First-principles data

crystal & space group & system & method & result \\
\hline
GaAl$_{2}$N$_{3}$ & P$\bar{3}$m1 & - & PET-OMAD-S (machine-learned potential) & volume 9 Å^3/atom \\
AgCuClBr & P3m1 & - & GGA-PBEsol & volume 23 Å^3/atom \\
Sc$_{2}$BiSbSe$_{4}$Te$_{2}$ & - & sheet, +2% biaxial strain in its plane & WC & orientationally averaged effective hole mass (harmonic average) 0.404 m_e \\
B2PSb & R3m & - & GGA-PBEsol & formation energy per atom 0.1 eV atom⁻¹ \\